Calculated properties

TiSnO₄ (I4₁md)
functional: DFT (r2SCAN)
remark: signs depend on the cell's orientation
EO coefficient r51: -4.49 pm/V
EO coefficient r13: 1.74 pm/V
EO coefficient r33: -1.44 pm/V